C on O's site with added H near the interface of amorphous HfO2 on amorphous InGa3Zn2O8, 1.9 Å into the amorphous InGa3Zn2O8 from interface 1
functional: HSE06
remark: one site in one model; the glass itself may hold the carrier; the passivant doesn't stay bonded at the defect; includes a wider rearrangement of the stack; an unsure charge correction; its depth differs with its charge; this method missed its lab check
thermodynamic transition level ε(+7/+5) relative to the valence band maximum of amorphous InGa3Zn2O8: 2.86 eV

interstitial O near the interface of amorphous Al2O3 on amorphous InGa3Zn2O8, 1.9 Å into the amorphous InGa3Zn2O8 from interface 1, bonded to 2 Ga + 1 Zn at charge +1, bonded to 1 Ga + 1 In + 1 Zn at charge -2
functional: r2SCAN
remark: one site in one model; the glass itself may hold the carrier; includes a wider rearrangement of the stack; the defect moves or rebonds away from this site; not converged with the cell's size; the same calculation in HSE06 missed its lab check
thermodynamic transition level ε(0/-2) relative to the valence band maximum of amorphous InGa3Zn2O8: 0.86 eV